HfZrO4 (I41md) | r²SCAN | me*: 1.00 m0
W3Mo2Cr (Cmmm) | r²SCAN | Fermi-level density of states: 0.46 per eV per atom
TlPF6 (R-3m) | r²SCAN | closest P–F contact distance: 1.62 Å | closest Tl–F contact distance: 3.06 Å
Rb3MnBr5 (I4/mcm) | r²SCAN+U+rVV10 | density of states effective mass for electrons: 0.66 m0 | conduction band effective density of states Nc at room temperature: 1.3e+19 cm⁻³ | energy of the next same-spin conduction band above the lowest conduction band: 0.09 eV | hole mass: 7.0 m0 | hole DOS mass mdh: 4.5 m0 | 300 K effective density of valence-band states NV: 2.4e+20 cm⁻³
ScPdCu4 (F-43m) | r²SCAN | bare plasma frequency ωpl: 5.04 eV | root mean square (RMS) electron velocity on the Fermi surface: 4.18 ×10⁵ m/s | ρλ: 10.2 ×10⁻¹⁶ Ω m²
Ba2Pt (P-3m1) | r²SCAN+rVV10 | modulus of rigidity: 6.2 GPa | elastic modulus: 16.5 GPa | Poisson ratio (ν): 0.33 | mass density: 5.83 g/cm3 | bulk modulus B: 15.1 GPa | elastic anisotropy index Aᵁ: 4.5
Yb5Ni4Sn10 (P4/mbm) | r²SCAN | mean Bader atomic volume of ytterbium: 17.4 Å3 | mean Bader atomic volume of nickel: 16.7 Å3 | mean Bader atomic volume of tin: 27.0 Å3
Co2O3 (R-3) | r²SCAN+U | heat of formation: -1.1 eV per atom
Zn3Al (Pmmm) | r²SCAN | heat of formation: 0.0 eV per atom
Nb4As3 (Cmcm) | r²SCAN | Fermi-level density of states: 0.50 per eV per atom
NiRhB (C2/m) | r²SCAN | spectral width of the indefinite-permittivity range: 0.00 eV | average interband dielectric loss factor ε″ over the 800–2500 nm band: 52
K4Cr3Cl10 (I4/mmm) | HSE06 | calculated band gap in one spin channel: 6.08 eV